r²SCAN+rVV10 run on Sn3La2Pb3S12 [Pmc21], (120)-oriented surface (remark: perhaps lowered by a distortion) finished: surface energy = 0.65 J/m²
DFT (r2SCAN) run on TaON [Pca21], (010) surface finished: surface energy = 1.57 J/m²
r²SCAN+rVV10 run on Hg2TlBi2 [I4/mmm], (103) surface (remark: perhaps lowered by a distortion) finished: surface energy = 0.37 J/m²
DFT (r2SCAN) run on ZnTl2Te2 [Ibam], (120)-oriented surface (remark: perhaps lowered by a distortion) finished: surface energy = 0.17 J/m²
DFT (r2SCAN) run on CoSbTe [Pca21], (010)-oriented surface, no spin finished: surface energy = 0.64 J/m²
DFT (r2SCAN) run on Tl2Sb2O9P2 [P21/c], (012)-oriented surface finished: surface energy = 0.20 J/m²
DFT (r2SCAN) run on Ag3Li4Se [Cmcm], (061)-oriented surface finished: surface energy = 0.58 J/m²
r²SCAN+rVV10 run on BeZnTe2 [Pna21], (010)-oriented surface finished: surface energy = 0.45 J/m²